According to PBE+D3, a sheet of ε-InSe [P-6m2] (2 layers) has an ionization potential of 5.65 eV.